K₂CaZrO₄ (C2/m, monoclinic), window: 50 140
functional: r2SCAN meta-GGA
frequency of the strongest IR mode between 50 and 140 cm⁻¹: 105 cm-1
maximum IR mode intensity (50–140 cm⁻¹): 169 km/mol per formula unit
volume-normalised total infrared band strength in the range 50–140 cm⁻¹: 1.54 km/mol per Å³
intensity of the strongest IR band in the 50–140 cm⁻¹ region relative to the total IR intensity at all frequencies: 3 %
highest zone-centre vibrational wavenumber excluding the longitudinal-optical (LO) shift: 579 cm-1